Simulation summary

At the DFT (r2SCAN) level, WNiPt in Imm2 shows a (ρλ)_max (worst transport axis) of 21.6 ×10⁻¹⁶ Ω m².
At the DFT (r2SCAN) level, Sr4Au3Zn in Pmm2 shows a (ρλ)_max (worst transport axis) of 33.3 ×10⁻¹⁶ Ω m².
According to DFT (r2SCAN), Ba5Ca3 in P4/mmm has a (ρλ)_max (worst transport axis) of 66.0 ×10⁻¹⁶ Ω m² and a current spin polarization of 19 %.
According to DFT (r2SCAN), In₄PtRhSc₂ in Amm2, #38 has a (ρλ)_max (worst transport axis) of 17.0 ×10⁻¹⁶ Ω m².
At the DFT (r2SCAN) level, ScRu2Sn in P4/mmm shows a (ρλ)_max (worst transport axis) of 14.3 ×10⁻¹⁶ Ω m².
According to DFT (r2SCAN), Ca2Cu2Si3 in Cmcm has a (ρλ)_max (worst transport axis) of 32.1 ×10⁻¹⁶ Ω m².
According to DFT (r2SCAN), Ga₄In₄Sn in I4/mmm, #139 has a (ρλ)_max (worst transport axis) of 8.45 ×10⁻¹⁶ Ω m².
At the DFT (r2SCAN) level, Cu₃LaZn₂ in Cmcm, #63 shows a (ρλ)_max (worst transport axis) of 24.3 ×10⁻¹⁶ Ω m².